With G₀W₀@r2SCAN, we obtain for trigonal ScSnSe3 in P-31m, trigonal (start: r²SCAN, carriers: holes) a mh* (G0W0, lightest direction) of 0.90 m_e, a one-shot GW effective mass of holes in the heaviest direction of 1.44 m_e, an assured DOS mass md* for holes from G₀W₀ of 3.68 m_e, a p-type Fermi surface complexity factor Nv*K* from G0W0 of 5.4 and an assured p-type complexity factor calculated with G0W0 of 5.4.
Calculations on orthorhombic YWC2 in Pnma, orthorhombic with r2SCAN yield a bulk modulus B0 of 215 GPa.